Simulation summary

Task: estimate the optB88-vdW//rev-vdW-DF2 result for CH₃ on Al/Co-terminated CoAl(110) with 14.3 preadsorbed Al atoms/nm² (0.91 nm² cell) (remark: the same calculation in rev-vdW-DF2 missed its lab check on clean surfaces).
Answer: energy of adsorption (negative = exothermic) -2.70 eV and ΔE_ads relative to the clean surface (positive = weaker adsorption) -0.52 eV

Q: What does HSE06-D3//r2SCAN+rVV10 give for SF6 adsorbed on bare rutile SnO2(110) (coverage 0.78 per nm², intact) (remark: not checked against measurements; depends on the slab's thickness)?
A: The adsorption energy, defined as E(adsorbate/surface) − E(surface) − E(free adsorbate) is -0.45 eV.